First-principles data

Compound  System  Functional  Remark  Interlayer distance from the underlying W to the TiN [Å]  Minimum W–N separation across the lower W/TiN interface [Å]  Minimum W–Ti separation across the lower W/TiN interface [Å]
bcc-W(110)/B1-TiN(001)/bcc-W(110) trilayer with 4 atomic layers of TiN  layers given from bottom to top, coincidence supercell of 15:12:15 surface cells, strain ≤ 2.2%, close-packed directions rotated by 8° then 8° from one crystal to the next  DFT-r2SCAN  an idealized interface  2.09  2.10  2.65